First-principles data

Within ωB97M-V/C-PCM//B3LYP-D4, the Si(NH₂)₃-NH₂ + N(CH₃)₄⁺/OH⁻ reaction in water (Si–N cleavage, silicon nitride cluster model) (3 further explicit waters, etchant at 1 mol/L, its parts already together, associative path) (remark: this method missed its lab check; the change with temperature is unreliable; ωB97M-V's Si-N barriers are far below those from measured etch rates) is found to have a log10(k_Eyring/s⁻¹) per bond at 80 °C with 1 mol/L pre-associated etchant of 2.2.
amorphous indium zinc oxide (5:1 In:Zn) with one O replaced by Cl (at an O site originally bonded to Zn at 2.04 Å, In at 2.27 Å, In at 2.32 Å, In at 2.43 Å, In at 2.53 Å) was studied in r2SCAN (remark: a learned potential made the glass; not checked against measurements; one site in one model; in a larger cell the conduction band may take its electrons), where its E_c − ε(+1/-1) equals -1.32 eV.